{"formula": "bare Ru(0001) versus α-cristobalite SiO2(101) with 4.9 single silanols per nm²", "case": "initial uptake of bis(cyclopentadienyl)ruthenium with no inhibitor, precursor at 10 Pa", "xc": "transition-state theory on r²SCAN+rVV10 (no better than guessing on published processes)", "remark": "this method missed its lab check on sticking probabilities; first steps on ideal surfaces, not a film's selectivity; the limits are for a further step that takes 1 s or no time; this approach missed its lab check on selectivity; uptake on Ru(0001) may be too high", "lower limit of log10 of the uptake rate on Ru(0001) over that on hydroxylated cristobalite (150 °C)": 17.2, "upper limit of log10 of the uptake rate on Ru(0001) over that on hydroxylated cristobalite (150 °C)": 23.0}